DFT results

[DD-PBE0 on HSE06 geometries] h-BN in P63/mmc, C on B's site next to Si on B's site, at the measured lattice, charge +1, spin 1/2, about C1 symmetry, nucleus: N with 3 B at 1.45 Å, 3.0 Å from the atom with the most spin: a_iso(¹⁴N) = 16.2 MHz, ¹⁴N anisotropic hyperfine constant b (A∥ = a + 2b) = 4.35 MHz, e²Qq/h (¹⁴N) = -0.07 MHz, Voronoi spin population of the atom = 0.093 electrons
[DD-PBE0 on HSE06 geometries] AlN (aluminum nitride), Zr–Si defect pair (Zr_Al–Si_Al), charge +1, spin 1/2, about C1 symmetry, nucleus: N with 3 Al at 1.86 to 1.88 Å and 1 Zr at 2.20 Å, 2.2 Å from the atom with the most spin: a_iso(¹⁴N) = -2.33 MHz, ¹⁴N anisotropic hyperfine constant b (A∥ = a + 2b) = 1.56 MHz, e²Qq/h (¹⁴N) = 0.46 MHz, Voronoi spin population of the atom = 0.049 electrons